{"compound": "amorphous indium gallium zinc oxide (In:Ga:Zn = 5:1:6 in atomic ratio) with interstitial hydrogen", "system": "mean across sites", "method": "HSE06 (relaxed in HSE06)", "remark": "a learned potential made the glass; not checked against measurements; the RPA puts such levels lower in energy", "(+1/-1) CTL below the CBM (hydridic H only at charge -1) [eV]": -1.03}
{"compound": "the reaction CCCCC* → CCC* + C2* on Mo(321)", "method": "rev-vdW-DF2", "C–C distance at the transition state (breaking bond) [Å]": 2.01, "magnitude of the imaginary frequency at the transition state in the rigid-slab approximation [cm-1]": 329, "Q_ads^TS (Bader, net) [e]": -3.35, "ΔZPE‡ (forward) [eV]": -0.05}
{"compound": "amorphous indium zinc oxide with an atomic In:Zn ratio of 1:2", "system": "Zn atom (neighbours O at 2.00, 2.02, 2.16, 2.25 and 2.25 Å; H at 1.77 Å; nearest metal Zn at 2.88 Å; 1.77 Å from the defect) at an O vacancy holding two H (charge +1; as two H on metals; the missing O was bonded to 2 In and 2 Zn; nearest metals Zn at 1.9 Å, In at 2.1 Å, In at 2.3 Å, Zn at 3.0 Å and Zn at 3.4 Å)", "method": "r2SCAN", "remark": "a learned potential made the glass; the isotropic part lacks core polarization; this form is never the stable one in HSE06", "⁶⁷Zn isotropic hyperfine parameter A_iso [MHz]": -21.3, "principal value of A(⁶⁷Zn) with the smallest magnitude [MHz]": -6.1, "intermediate-magnitude principal component of the zinc-67 hyperfine interaction [MHz]": -23.8, "zinc-67 principal hyperfine parameter A of largest magnitude [MHz]": -34.1}
{"compound": "MoSi2", "system": "step along [1-10] on the (110) surface, C11b structure, unreconstructed, one layer high, from the vicinal (2 2 -1) surface with terraces 15.6 Å wide, lowest-energy edge termination in PBEsol at midway chemical potentials, whose least coordinated atom is Si with 5 neighbours, with 1 more Si atom per period than the crystal and its terraces would have", "method": "PBEsol", "remark": "such dipoles came out smaller than the few measured ones", "step-edge dipole p_step per unit cell along the step (positive if the work function drops) [D]": -0.110}
{"compound": "gas-phase reaction MoOF4 + SiH4 → Mo(O)HF3 + SiH3F", "method": "PBE0-D3(BJ)", "remark": "not checked against measurements", "one-step barrier height in enthalpy at 298 K with respect to the free reactants [kJ mol⁻¹]": 88.8, "ΔS‡ (298 K, 1 bar), one step, relative to separated reactants [J/(mol K)]": -135}
{"compound": "Se-site Te in free-standing 1T-ZrSe2 single layer", "method": "r2SCAN+rVV10", "most stable charge state for EF at midgap [e]": 0.00}
{"compound": "wurtzite GaN", "space_group": "P63mc", "system": "Fe on Ga's site, neutral, 5 unpaired electrons, 1e20 defects/cm³", "method": "HSE06 (partly with r2SCAN force constants) + T-matrix and Boltzmann transport", "remark": "the same calculation in r2SCAN missed its lab check; leaves out scattering by the defect's spin or reorientation", "mean defect scattering rate of 1 THz phonons [ns⁻¹]": 0.011, "mean defect scattering rate of 1.5 THz phonons [ns⁻¹]": 0.055, "mean defect scattering rate of 2 THz phonons [ns⁻¹]": 0.16, "mean defect scattering rate of 3 THz phonons [ns⁻¹]": 0.66, "mean defect scattering rate of 4 THz phonons [ns⁻¹]": 1.6, "mean defect scattering rate of 6 THz phonons [ns⁻¹]": 5.3}
{"compound": "polar orthorhombic Hf0.5Zr0.5O2 (space group 29) with cation-site Cd at 9.38% and compensating O vacancies on 4.69% of the O sublattice", "system": "cell relaxed to zero stress, single Zr15Hf14Cd3O61 SQS, all units switched together through Pbcm, oxygen penetrating the cation planes", "method": "r2SCAN+rVV10", "remark": "the polar phase is strongly distorted; a more distorted form of the stress-free polar phase is lower", "mean anion shift relative to the cation sublattice [Å]": 0.799, "path-averaged effective charge of an anion [e]": -1.99}
{"compound": "antipolar o-ZrO2 (100) film (Pbca, freestanding, 6 cation layers thick)", "system": "reference cell for hkl: 10.1 × 5.3 × 5.1 Å, adsorbate loading per face: 1 HF per 27 Å²", "method": "r2SCAN+rVV10", "remark": "not checked against measurements", "interlayer spacing between cation layers 1 and 2 (numbered from the surface, averaged over both faces) [Å]": 2.322, "interlayer spacing between cation layers 2 and 3 (numbered from the surface, averaged over both faces) [Å]": 2.712, "interlayer spacing between cation layers 3 and 4 (numbered from the surface, averaged over both faces) [Å]": 2.323}
{"compound": "single Cl-for-Zr substitution in a free-standing monolayer of beta-ZrNCl", "method": "HSE06", "remark": "the same atoms are lower as another defect; such values missed their lab check", "(−1/−2) level relative to the valence band maximum [eV]": 2.98, "(−1/−2) level's depth below the conduction band minimum [eV]": -0.09, "defect level ε(-1/-2) with respect to the vacuum level [eV]": -4.45}
{"compound": "adlayer of Me-amd on Ru/Si-terminated CsCl-type RuSi(110)", "system": "1.7 nm² cell, Me-amd: N,N'-dimethylacetamidinate", "method": "r2SCAN+rVV10//rev-vdW-DF2", "remark": "not checked against measurements; a forced packing, past saturation", "E_f/adsorbate (mean) at 4.1 per nm², gas references CH4, NH3 and H2 [eV]": 4.44, "E_f/adsorbate (mean) at 4.7 per nm², gas references CH4, NH3 and H2 [eV]": 5.19}
{"compound": "non-crystalline In–Ga–Zn oxide with [In]:[Ga]:[Zn] = 3:1:2", "system": "Zn atom (bonded to 4 O; 2.73 Å from the defect) at interstitial H (charge +1; as a hydroxyl; nearest metals Ga at 2.4 Å, In at 2.6 Å, In at 2.6 Å, Zn at 2.7 Å and In at 2.8 Å)", "method": "HSE06 on r2SCAN geometries", "remark": "such values missed their lab check; a learned potential made the glass", "⁶⁷Zn quadrupole coupling constant (C_Q) [MHz]": 21.4}
{"compound": "bulk AlF3", "space_group": "R-3c", "system": "etch reaction AlF3(s) + N2H4(g) → AlF3(N2H4)(g)", "method": "r2SCAN+rVV10", "overall reaction energy, normalised to the number of atoms removed [eV]": 1.51}
{"compound": "gaseous SiCl2(NHtBu)", "system": "name: (tert-butylamido)dichlorosilicon", "method": "binary-encounter-Bethe (BEB) theory on Hartree-Fock orbitals with an ωB97M-V threshold", "remark": "not checked against measurements", "8 eV total electron ionisation (EI) cross-section [Å²]": 0.0178, "10 eV total electron ionisation (EI) cross-section [Å²]": 0.293, "12 eV total electron ionisation (EI) cross-section [Å²]": 0.645, "15 eV total electron ionisation (EI) cross-section [Å²]": 2.27, "20 eV total electron ionisation (EI) cross-section [Å²]": 7.00, "30 eV total electron ionisation (EI) cross-section [Å²]": 14.0}
{"compound": "aqueous-phase reaction of H3PO4 with the cyclic silicon nitride cluster Si(NH2)2NH(SiH2NH) that breaks the Si–N bond of Si(NH2)2-NH", "system": "microsolvated by 3 extra waters, 1 mol/L etchant, associative route", "method": "ωB97M-V/C-PCM//B3LYP-D4", "remark": "this method missed its lab check", "ΔGRC relative to isolated reactants (T = 25 °C) [kJ mol⁻¹]": 4.7, "relative Gibbs energy of TS1 (Si-O formation, 25 °C, separated reactants taken as zero) [kJ mol⁻¹]": 16.4, "Gibbs free energy of the first intermediate (adduct) relative to the separated reactants at 25 °C [kJ mol⁻¹]": -34.4, "ΔG of the second intermediate vs. separated reactants (adduct, 25 °C) [kJ mol⁻¹]": -83.2, "Gibbs free energy of TS3 (Si-N bond cleavage) relative to the separated reactants at 25 °C [kJ mol⁻¹]": -82.6, "ΔGPC relative to isolated reactants (T = 25 °C) [kJ mol⁻¹]": -154.1}
{"compound": "gaseous GaMe2(CH2tBu)", "system": "name: dimethyl(neopentyl)gallium", "method": "ωB97M-V without VV10//ωB97X-D3(BJ)", "remark": "not checked against measurements", "mean static electronic polarizability ⟨α⟩ [Å³]": 17.5}
{"compound": "tetragonal HfO2", "system": "Mg substitutional on Hf (Mg_Hf)", "method": "HSE06", "remark": "the host's gap may be too narrow", "(+2/0) level relative to the valence band maximum [eV]": 0.99, "(+2/0) level's depth below the conduction band minimum [eV]": 5.32, "(0/−2) level relative to the valence band maximum [eV]": 1.58, "(0/−2) level's depth below the conduction band minimum [eV]": 4.73}
{"compound": "amorphous indium gallium oxide with an atomic In:Ga ratio of 1:5", "system": "O vacancy (charge +1; the missing O was bonded to 3 Ga; nearest metals Ga at 1.7 Å, Ga at 1.9 Å, Ga at 2.3 Å, In at 3.5 Å and Ga at 3.7 Å)", "method": "LAK on r2SCAN geometries", "remark": "not checked against measurements; a learned potential made the glass; this form is never the stable one in HSE06", "root-mean-square width of the entire electron spin resonance spectrum arising from indium, gallium and hydrogen hyperfine interactions [mT]": 53.9, "rms EPR linewidth ΔB_rms (whole pattern, In, Ga and H hyperfine structure, top-contributing nucleus left out) [mT]": 22.5, "participation ratio P of the spin distribution (~180-atom cell, whole cell = 1)": 0.043}
{"compound": "hexagonal SiC", "space_group": "P63mc, hexagonal", "system": "one Sb atom replacing one Si atom at the (5,3)-type triple Shockley SF on (0001), 4H stacking, Zhdanov indices ordered towards the Si face, total charge +1 e", "method": "r2SCAN (VASP)", "remark": "not checked against measurements; uncertain by about 0.01 eV from the potential step across the fault", "segregation energy (on the site nearest the fault plane, negative if bound, from the bulk's hexagonal site, from the side of the polar fault on which the guest's energy is lower) [eV]": 0.187, "segregation energy (on the lowest site near the fault, negative if bound, from the bulk's hexagonal site, from the side of the polar fault on which the guest's energy is lower) [eV]": 0.117}
{"compound": "reaction Ni(CO)3(NH3)(g) → Ni(CO)2(NH3)(g) + CO(g)", "method": "r2SCAN-D4//ωB97X-D3(BJ)", "remark": "not checked against measurements", "bond cleavage energy at 0 K [eV]": 1.39}
{"compound": "CsAgCl3", "space_group": "I4/mmm", "system": "r2SCAN structure", "method": "r2SCAN + Boltzmann transport with a constant mean free path", "remark": "this method missed its lab check; without dispersion, so weakly bound layers or chains may lie too far apart; the mean Hall coefficient's sign depends on the scattering that is assumed; the bands' parts of the mean Hall coefficient nearly cancel, so unequal scattering could change even its sign; so anisotropic that a polycrystal's value can lie far from the mean", "ordinary Hall effect (OHE) coefficient in a weak a-axis magnetic field at 295 K (negative for electrons) [×10⁻¹⁰ m³/C]": 21.3, "low-field ordinary Hall coefficient RH at 295 K for B ∥ c [×10⁻¹⁰ m³/C]": -52.8, "orientation-averaged normal Hall coefficient at 295 K (low field, negative for n-type conduction) [×10⁻¹⁰ m³/C]": -3.38}
{"compound": "two H trapped at one O vacancy in amorphous In–Ga–Zn–O with an In:Ga:Zn cation ratio of 1:2:1", "system": "site-averaged, Fermi level at the conduction band minimum (n-type limit), ½O2 and ½H2 references", "method": "HISS", "remark": "a learned potential made the glass; not checked against measurements", "formation energy in charge state +2 [eV]": 3.63, "formation energy in charge state 0 [eV]": 3.97}
{"compound": "CHCHC adsorbed on Si/Ti-terminated C54-TiSi2(131) (axes a < b < c)", "method": "rev-vdW-DF2", "remark": "this method missed its lab check", "formation energy relative to CH4(g) and H2(g) [eV]": 3.02}
{"compound": "Cu(111) with an adatom", "system": "reaction CuCl* + PF3(g) → CuCl(PF3)* at the added Cu atom (originally bonded to 3 Cu), surface unit cell of 1.37 nm²", "method": "rev-vdW-DF2//r2SCAN+rVV10", "remark": "not checked against measurements", "ΔE_rxn for the ligand-uptake step [eV]": -0.87}
{"compound": "clean W(110)", "system": "reaction [C5H7O2]* + Mo(PhEt)2 → [C5H7O2]Mo(PhEt)* + PhEt (Mo(PhEt)2 = bis(ethylbenzene)molybdenum) at a full inhibitor layer of acetylacetone (enol) (bound by Hacac → C5H7O2* + ½ H2; 2.7 per nm²), 1.48 nm² surface unit cell", "method": "optB88-vdW//r2SCAN+rVV10", "remark": "not checked against measurements; from a constrained structure, not a true saddle; the constraint may raise the top", "transition-state energy relative to the separated reactants [eV]": 2.58, "activation barrier from the adsorbed state [eV]": 3.52}
{"compound": "splitting of chemisorbed Ni(CO) into a nickel adatom and adsorbed CO on NiSi(111) with a mixed nickel/silicon termination", "method": "r2SCAN+rVV10//rev-vdW-DF2", "remark": "the same calculation in rev-vdW-DF2 missed its lab check", "barrier height from the adsorbed reactant to the transition state [eV]": 1.48}
{"compound": "SiO2/Si(001) (biaxial strain: 1.5%, compressive)", "system": "Si atom (bonded to 4 Si at 2.33 to 2.34 Å; 8.9 Å into the Si from the interface) in a stack", "method": "HSE06", "remark": "one small model of the interface", "silicon partial atomic charge (IAO scheme, ground state) [e]": 0.00}
{"compound": "Ru(0001), with a full layer of H in fcc hollows", "system": "reaction BuSH → SH* + C4H9* (BuSH = butanethiol), 1.01 nm² cell", "method": "r2SCAN+rVV10", "net Bader charge of the reacting Ru atom at the TS [e]": 0.27, "net Bader charge of the reacting C atom at the TS [e]": -0.06, "net Bader charge of the reacting S atom at the TS [e]": -0.16}
{"compound": "rutile TiO2", "space_group": "P42/mnm", "system": "Cu on Ti's site, charge 0, spin 3/2, about C1 symmetry, nucleus: O with 2 Ti at 1.88 to 1.93 Å and 1 Cu at 1.99 Å, 1.99 Å from the atom with the most spin, mean of 3 alike", "method": "r2SCAN on HSE06 geometries", "remark": "a lower, rearranged state exists; in a test radical the isotropic part was over 25% off the all-electron value", "¹⁷O hyperfine coupling (Axx + Ayy + Azz)/3 [MHz]": -18.4, "¹⁷O dipolar hyperfine coupling T (A∥ = a_iso + 2T) [MHz]": -7.88}
{"compound": "amorphous InGaZnO4 (cooled at 270 K/ps)", "system": "O atom (bonded to 3 Ga and 1 Zn; to 3 Ga without the defect; 3.78 Å from the defect) at interstitial H (charge -1; as a hydroxyl; nearest metals Zn at 2.1 Å, Ga at 2.3 Å, Ga at 2.5 Å, In at 2.9 Å and In at 3.2 Å)", "method": "r2SCAN", "remark": "not checked against measurements; a learned potential made the glass; metals trap two of the electrons, and in HSE06 such forms are almost never as stable as charge +1; includes a lasting rearrangement of the glass; without the cell's charged background, about 0.2 eV higher per unit of positive charge; with the core hole its sign may differ", "initial-state chemical shift of the O 1s binding energy from its mean in the defect-free film [eV]": 0.28, "initial-state ΔBE(O 1s) vs. the same atom without the defect [eV]": 0.18}
{"compound": "HfO2/SiO2 on a (001)-oriented silicon substrate", "system": "O atom (bonded to 2 Si at 1.62 to 1.69 Å with an angle of 140°; 3.4 Å from the defect's centre; 1.0 Å into the amorphous SiO2 from the Si/SiO2 interface at the channel's upper face) at a Si dangling bond (backed by three Si) (charge -1; 0.2 Å into the Si from the Si/SiO2 interface at the channel's upper face) in a stack", "method": "PBEsol ΔSCF on HSE06 geometries", "remark": "atoms' shifts narrowly missed their lab check; one small model of the interface", "O 1s core-level shift (CLS) referenced to the same atom in the defect-free cell [eV]": -0.45, "ΔEB^initial(O 1s) vs. the same atom without the defect [eV]": -0.45, "final-state term of ΔEB(O 1s) relative to the same atom in the defect-free model [eV]": 0.00}
{"compound": "cubic TaH2", "space_group": "Fm-3m, cubic", "system": "DFT-r2SCAN optimised crystal structure", "method": "LAK", "resistivity–mean free path product, constant-λ approximation [×10⁻¹⁶ Ω m²]": 7.17}